At the GGA-PBEsol level, CsHgBrCl2 (space group P21/m) shows a bulk modulus K of 7 GPa.

At the PET-MAD-S 1.6+D3(BJ) (machine-learned potential) level, Bi2TeSeS (space group C2/m) shows a bulk modulus K of 28 GPa.

At the MACE-MPA-0 (machine-learned potential) level, Ag3Cu2 (space group P4/nmm) shows a bulk modulus K of 93 GPa.

At the GGA-PBEsol level, Hf3Zr3GaSb2 (space group P-62m) shows a bulk modulus K of 127 GPa.